Task: estimate the r2SCAN+rVV10//rev-vdW-DF2 result for the reaction CF3C(O)2CHC(CF3)O* → hfac* + O* on Ru(0001) (hfac: hexafluoroacetylacetonate) (remark: not checked against measurements).
Answer: reaction energy at infinite separation of the adsorbed species -1.33 eV

Q: What does RPBE//r2SCAN+rVV10 give for the reaction OH* + MeSO3H → O3SMe* + H2O (surface group's replacement) on hydroxylated Y2O3 (bixbyite) (111), 3.1 bridging OH/nm^2 (1.94 nm² surface cell) (remark: not checked against measurements; the product isn't quite the equation's)?
A: The reaction energy from separated reactants to separated products is -0.87 eV, the energy of the adsorbed products relative to the separated reactants, before desorption is -1.42 eV and the product desorption energy is 0.55 eV.

Q: What does r2SCAN+rVV10//rev-vdW-DF2 give for the elementary step CH3N(C)CH2CH2NCH3* → CH3N(C)CH2CH2NCH2* + H* at the Al/Ni-terminated (110) surface of NiAl (remark: not checked against measurements)?
A: The reaction energy at infinite separation of the adsorbed species is -0.13 eV.

Q: What does PBE0-D3(BJ) on r2SCAN+rVV10 geometries give for the reaction Hf-O + H2O → Hf-OH + H-O of one molecule with one Hf-O bond in non-crystalline Hf2Si2O5N2 (one representative scissile bond of 2.36 Å making angles of 91° and 124° at O, first shells: 6 O and 1 N around the attacked Hf, 3 Hf around the leaving O) (remark: the same calculation in r2SCAN+rVV10 missed its lab check on reaction energies; a learned potential made the glass; other bonds change too; the search is unsure in glasses with a metal)?
A: The energy of reaction from the separated gas molecule and glass, negative when energetically favored is 0.79 eV.